[r2SCAN+rVV10] Zn2ScAlSe5(11-20) surface in No. 160: specific surface energy = 0.68 J/m²
[r2SCAN+rVV10] NdAlBi2 in No. 20 (remark: 4f moments left out): magnetic moment = 0.00 Bohr magnetons per atom
[r2SCAN] Ba3RuP3 in No. 1: heat of formation = -1.13 eV/atom
[HSE06] LiMnP in No. 166: theoretical smallest valence-to-conduction band separation at the same k-point = 1.79 eV